Calculated properties

When In4BN2As3 in Cm, no. 8 is calculated with PBEsol, the density of states N(E) averaged over approximately E_F ± 0.4 eV is 0.170 states/eV per atom.
When MnFe4Ni5 in P4/m, no. 83 is calculated with r2SCAN, the atomic volume is 11.4 Å^3/atom.
We ran r2SCAN on the (11-20) surface of Ir3Co in R-3m (5.4 Å film) and found that its density of states N(E) averaged over approximately E_F ± 0.2 eV is 1.238 states/eV per atom, its spin polarization around the Fermi energy is 4.15 % and its maximum local spin moment is 2.152 μB.
We ran PBEsol on Pd substituting for Ir in Y2IrRh in Fm-3m (1 in 8) and found that its density of states N(E) averaged over approximately E_F ± 0.4 eV is 0.422 states/eV per atom.
When Al3GaSe3S2 in Cm, no. 8 is calculated with MACE-MPA-0 (machine-learned potential), the atomic volume is 21.1 Å^3/atom.
We ran PBEsol on the (10-10) surface of UNi2 in P63/mmc (4.2 Å film) and found that its mean distance to the closest neighbouring atom is 2.518 Å, its slab thickness d between the centres of the outermost atoms is 2.738 Å and its minimum nearest-neighbour distance is 2.373 Å.
When ZrP2O6F2 in P-3m1, no. 164 is calculated with r2SCAN, the electron effective mass is 1.14 m₀.
When a Sc5RhAu4(110) slab in P4/mmm, no. 123 (4.7 Å film) is calculated with LDA (remark: doubtful: it includes the strain energy of another functional's geometry), the E_surf is 1.55 J/m2.